First-principles data

crystal  symmetry  theory  remark  ΔE_f [eV atom⁻¹]
ScTiMn4  F-43m  SevenNet-0 (machine-learned potential)  -  -0.3
Cs2AgGaF6  Fm-3m  DFT (PBEsol)  -  -2.4
InAlTe3  Cc  DFT-LDA  -  -0.3
TiPtAl  P63/mmc  SevenNet-0 (machine-learned potential)  -  -1.0
Hg2Cd4TeSSe4  Cm  r2SCAN meta-GGA  -  -0.6
Os2S5  C2/m  DFT-LDA  -  -0.2
Cu2MnGeS2Te2  Fmm2  DFT-LDA  doubtful: it includes the strain energy of another functional's geometry  -0.1
SrRhNiGa2  I-4m2  rSCAN  -  -0.6
TiSiC2  Pmn2_1  PET-OMAD-S (machine-learned potential)  -  -0.1
BaGa2Sb  P4mm  r2SCAN+D3(BJ)  -  -0.5
WAlO4  P2_1/c  SCAN  doubtful: it includes the strain energy of another functional's geometry  -2.6
NbNiCuIn  F-43m  SCAN+rVV10  -  -0.1